First-principles data

Crystal  System  Theory  Remark  Result
the reaction Ir(C2H4)(Cp)* → Ir(Cp)* + C2H4* on Ir(211)  -  optB88-vdW//rev-vdW-DF2  the same calculation in rev-vdW-DF2 missed its lab check  activation barrier relative to the adsorbed reactant 0.36 eV
amorphous HfO2 with 6.7 OH groups/nm²  F atom (bonded to B; accepting an H bond from O; one of 2 alike) of intact adsorbed BF3, surface coverage 0.84 nm⁻²  PBEsol ΔSCF on r²SCAN+rVV10 geometries  its lab check passed, but had no case like this; one small patch, and a learned potential made the glass; a bond of the surface opens  fluorine 1s ionisation energy referred to the adsorbate-free surface's vacuum level after calibration against a single measured line 690.81 eV
B1 MgO  Cr interstitial (Cr_{i})  DD-RSH-CAM  a lower state may be missing; the guest may have taken a host atom's site; this method missed its lab check on levels  PL FWHM (300 K, electron capture, initial charge +3) 0.98 eV
Mo(111) slab with a single Br-for-Mo substitution at 0.7 Å depth  structural relaxation displaces bromine from the site  RPBE on rescaled rev-vdW-DF2 geometries  the same calculation in rev-vdW-DF2 missed its lab check on pure metals  substitution energy of Br for Mo (Br referenced to gas-phase HBr minus ½ H2, Mo to solid Mo) -0.66 eV; impurity segregation energy, E(this site) − E(same site type 5.2 Å deep) -5.16 eV
α-AlF3(01-12) with one added AlF3 unit  reaction Al* + 3 F* + NH3(g) → AlF3(NH3)(g) at the added Al atom (originally bonded to 5 F), 1.92 nm² cell  HSE06-D3(BJ)//r²SCAN+rVV10  not checked against measurements  overall ΔE per removed atom 1.37 eV
InGaZnO4 (amorphous)  O atom (bonded to 2 In and 1 Ga; 3.52 Å from the defect) at an O vacancy (charge +2; the missing O was bonded to 2 In and 1 Zn; nearest metals In at 1.9 Å, In at 2.3 Å, Zn at 2.4 Å, Ga at 3.4 Å and Ga at 3.5 Å)  DFT-r2SCAN  such values missed their lab check; a learned potential made the glass; includes a lasting rearrangement of the glass  NQCC C_Q for ¹⁷O 4.24 MHz; EFG tensor asymmetry 0.52
hexagonal wurtzite GaN having Mg on 12.5% of its cation sites and compensating vacancies on 4.17% of its N sites  fully relaxed, single Ga42Mg6N46 SQS  DFT (LDA)  not checked against measurements; the gap is narrow, which makes responses unsure  longitudinal sound velocity v_33^D 7.69 km s⁻¹
non-crystalline In–Ga–Zn oxide with [In]:[Ga]:[Zn] = 2:1:1  O atom (neighbours Ga at 1.82 Å (which has 4 O), In at 2.08 Å (5 O), In at 2.23 Å (6 O); 3.39 Å from the defect) at an O vacancy (charge 0; the missing O was bonded to 3 In and 1 Zn; nearest metals Zn at 1.7 Å, In at 1.8 Å, In at 2.2 Å, In at 2.6 Å and Zn at 3.5 Å)  HSE06 on r²SCAN geometries  such values missed their lab check; a learned potential made the glass  NQCC C_Q for ¹⁷O 4.30 MHz; EFG tensor asymmetry 0.62
interstitial Mn inside the layer in free-standing monolayer 2H-WSe2  -  dielectric-dependent range-separated hybrid r²SCAN  -  equilibrium charge state at midgap 0.00 e; most positive stable charge state 1 e; most negative stable charge state -1 e
interstitial N at the coincidence interface of Al-terminated θ-CuAl2(001) with two sheets of graphene  one solute in every 1.08 nm², 3:20 surface cells coincident, 15° twist, graphene lattice strained by 3.5% and -0.4%  RPBE+D4  the same calculation in r2SCAN missed its lab check; an idealized interface, with no sites tried inside the graphene  Rice-Wang ΔW_sep per solute, solute retained on the cleaved CuAl2 surface (< 0 embrittling) -0.09 eV
β-Ga2O3 (C2/m) with F on 1.11% of the O sites (6.3×10²⁰ cm⁻³)  periodic array of neutral dopants, site beside 3 Ga (1 of them tetrahedral), at the undoped r2SCAN lattice, site symmetry m, no spin-orbit coupling  LAK on r²SCAN geometries  not checked against measurements; another form is close in energy, and other methods may prefer it  Fermi velocity relative to that of the undoped band, corrected for supercell zone folding 1; spectral weight of the unfolded band at the Fermi surface 98 %; F contribution to the band at the Fermi level 0.4 %; host band weight on the substitution site before doping (at the Fermi surface) 0.5 %
gaseous In(MeCp)⁺  doublet, cation of: (methylcyclopentadienyl)indium  ωB97X-D3(BJ)  a structure keeps a stray imaginary mode  shortest In–C bond length (central atom to ligand) 2.930 Å; longest In–C distance from the central atom to a ligand 2.962 Å
an SnS-type monolayer of GeSe  at +4% biaxial strain, uniform polarization reversal at fixed lattice  DFT (LDA)  not checked against measurements  polarisation switching barrier 44.51 meV per 4-atom cell
CrH⁺ → H⁺ + Cr (gas phase)  -  ωB97M-V//ωB97X-D3(BJ)  not checked against measurements  dissociation energy D_0 8.19 eV
reaction RuCl4* + Zn* → RuCl3* + ZnCl* on the Ru(0001) surface  -  harmonic transition-state theory on r²SCAN+rVV10//rev-vdW-DF2  the same calculation in rev-vdW-DF2 missed its lab check on barriers; the saddle is only one stage's, and another may be higher; a lower path, on which other bonds change too, may exist; DFT didn't follow the whole path  log10 of the forward rate constant in s⁻¹ at 200 °C, per site at unit coverages 4.9; log10 of the forward rate constant in s⁻¹ at 300 °C, per site at unit coverages 6.4; log10 of the forward rate constant in s⁻¹ at 400 °C, per site at unit coverages 7.5; log10 of the backward rate constant in site⁻¹ s⁻¹ at 300 °C and unit coverages 9.9
pre-reactive complex for the protonolysis reaction Ga(CH3)3 + HCOOH → Ga(HCOO)(CH3)2 + CH4 in the gas phase  spin singlet  ωB97M-V//ωB97X-D3(BJ)  not checked against measurements  enthalpy relative to the separated reactants at 298 K -49.9 kJ mol⁻¹